First-principles data

the gas-phase dissociation SnHBr → SnH + Br by CCSD(T)//ωB97X-D3(BJ) (remark: not checked against measurements) -> bond dissociation energy (BDE) at 0 K 3.26 eV
gas-phase dissociation ZrCl3(OMe) → ZrCl2(OMe) + Cl by CCSD(T)//ωB97X-D3(BJ) (remark: not checked against measurements) -> bond dissociation energy (BDE) at 0 K 4.99 eV
gas-phase dissociation Ta(NMe2)3 → Ta(NMe2)2 + NMe2 by ωB97M-V//ωB97X-D3(BJ) (remark: not checked against measurements) -> bond dissociation energy (BDE) at 0 K 3.67 eV
vapor-phase Mo(O₂CH)₃ splitting into neutral Mo(O₂CH)₂ and O₂CH fragments by r2SCAN-D4//ωB97X-D3(BJ) (remark: not checked against measurements) -> bond dissociation energy (BDE) at 0 K 3.99 eV